Q: What does HSE06 with spin–orbit coupling give for the Hg0.375Cd0.125Mg0.5Te/CdTe heterojunction on a (001) CdTe substrate?
A: The CBM of CdTe relative to Hg0.375Cd0.125Mg0.5Te is 0.0500 eV, the VBM of Hg0.375Cd0.125Mg0.5Te relative to CdTe is -0.0980 eV, the computed band gap Eg of Hg0.375Cd0.125Mg0.5Te is 1.31 eV and the computed band gap Eg of CdTe is 1.27 eV.